First-principles data

formula; symmetry; system; theory; remark; formation energy (E_F = E_g/2) [eV]
CaAg₂O₄; I4₁/a; F at the O position (F(O)), μ_i fixed by the host's decomposition phases; r2SCAN with HSE06 band edges; further charges may be stable; 0.81
In7GaP8; F-43m; O on P's site, site 16e at 0.88 0.88 0.88, in the growth that favours it most; r2SCAN+rVV10 with HSE06 band edges; -; 1.24
HfS₂ (hafnium(IV) sulfide); R3̄m; vacant S site (Vac(S)), Wyckoff position 6c at (0, 0, 0.21), growth conditions giving the defect its lowest formation energy; r2SCAN+rVV10 with HSE06 band edges; further charges may be stable; 1.09
InGaAlSb₃; Imm2; O at the Sb position (O(Sb)), 2b lattice site, (x, y, z) = (0, 0.5, 0.59), growth limit where this defect forms most easily; r2SCAN+rVV10 with HSE06 band edges; further charges may be stable; 2.62